Simulation summary

cubic SiC (carborundum) (space group F-43m), Cu_Si substitutional defect at a 90° Shockley partial with C core, Burgers vector 1/6⟨112⟩, line along ⟨110⟩, glide plane (111), core structure: glide set, with the double-period reconstruction, one defect per 12.3 Å of line
functional: HSE06 on r2SCAN geometries
remark: the same calculation in r2SCAN missed its lab check in Si
Eb to the dislocation (q = 0, Eb > 0 attractive): 1.77 eV
Eb to the dislocation (q = +1, Eb > 0 attractive): 2.22 eV
Eb to the dislocation (q = -1, Eb > 0 attractive): 1.83 eV